hexagonal ZrC (zirconium carbide) [P6₃/mmc, hexagonal] by PBE → bulk elastic modulus 196 GPa; vs measured: ZrC (Fm-3m): bulk modulus = 220 GPa (single crystal, 298 K)
orthorhombic Sr(OCN)₂ [Fdd2, orthorhombic] by r2SCAN+rVV10 → bulk elastic modulus 48 GPa